First-principles data

clean C54-TiSi2(001) slab, I atom (bonded to Si, and to Ti of the surface; one of 2 alike) of intact adsorbed SiH2I2, coverage 0.64 per nm² by r2SCAN ΔSCF on r2SCAN+rVV10 geometries (remark: its lab check passed, but had no case like this; the thin slab distorts; the surface is metastable, as it has a lower form; at best metastable, as a reacted form is lower) → binding energy E_b of the iodine 3d5/2 level with respect to the Fermi energy after calibration to one experimental line 620.85 eV